We ran DFT-PBEsol on Cu2TiAs2 (P-3m1) and found that its density of states within about 0.2 eV of the Fermi level is 0.257 states/eV per atom, its shear modulus (Hill average) is 47.37 GPa, its Young's modulus (Hill average) is 126.1 GPa, its elastic constant C11 is 192.5 GPa, its elastic constant C12 is 87.24 GPa and its elastic constant C13 is 94.20 GPa.
When Fe7CoN2 (I4/mmm, No. 139) is calculated with DFT-PBEsol, the lowest optical phonon at the zone centre (negative if imaginary) is 73.18 cm⁻¹.
We ran DFT-r2SCAN on Fe3Ge (Fm-3m, No. 225) (+1% biaxial strain in the (110) plane) and found that its lowest optical phonon at the zone centre (negative if imaginary) is 182.5 cm⁻¹.
We ran DFT-r2SCAN on Sc3As2 (R-3m, No. 166) and found that its formation energy is -1.2 eV per atom.